Computed values

At the PBE level, the (101) face of cobalt nickel silicide CoNiSi4 (space group P4/mmm) (9.3 Å thick) shows a WF of 5.01 eV.